formula  symmetry  theory  lattice constant a [Å]  lattice constant c [Å]  density [g/cm³]  mean distance to the nearest neighbour [Å]  shortest distance from Al to its first shell of neighbours [Å]  longest distance from Al to its first shell of neighbours [Å]
ordered NbGa<sub>0.5</sub>Al<sub>1.5</sub>  #166  r2SCAN meta-GGA  5.127  12.33  5.971  2.681  2.532  2.564